Crystal & Case & Functional & Remark & ΔIP vs. bare film (bulk VBM reference, mean of both surfaces) [eV] \\
\hline
unsupported ultrathin film of rutile-phase TiO$_{2}$ (P42/mnm) consisting of 10 cation planes parallel to (001) & 2×2 slab, coverage of 4 NH$_{3}$ per 84 Å² on each face & one-shot HSE06 on r2SCAN+rVV10 orbitals and geometries & not checked against measurements; sensitive to the arrangement of H & -1.98 \\
freestanding ZrO$_{2}$ membrane with (100) faces and 6 cation layers, derived from the monoclinic P21/c polymorph & each surface carrying 1 added HF per 28 Å² & one-shot HSE06 on r2SCAN+rVV10 orbitals and geometries & not checked against measurements; sensitive to the arrangement of H & 0.45 \\
freestanding Hf$_{0.5}$Zr$_{0.5}$O$_{2}$ membrane with (-111) faces and 5 cation layers, derived from the monoclinic P21/c polymorph & cations ordered in alternating Hf and Zr planes, 4 H$_{2}$O per surface, in-plane cell area 44 Å² & one-shot HSE06 on r2SCAN+rVV10 orbitals and geometries & not checked against measurements; some molecules are loosely bound and turn easily; sensitive to the arrangement of H & -1.65 \\
t-HfO$_{2}$ (110) slab in vacuum (P42/nmc, 6 cation layers) & Miller indices referred to a 3.6 × 3.6 × 5.2 Å cell, 2 HCl adsorbed per 26 Å² surface cell on each side & HSE06 on r2SCAN+rVV10 geometries & not checked against measurements; it may have no barrier to the lower form; the bare film was held to its symmetry; sensitive to the arrangement of H; only metastable & 0.63 \\
free-standing α-Al$_{2}$O$_{3}$ in the corundum structure (R-3c, (11-20) slab, thickness = 6 cation layers) & Miller indices referred to a 4.8 × 4.8 × 13.0 Å cell, 1 H$_{2}$O adsorbed per 36 Å² surface cell on each side & one-shot HSE06 on r2SCAN+rVV10 orbitals and geometries & not checked against measurements; sensitive to the arrangement of H & -1.82 \\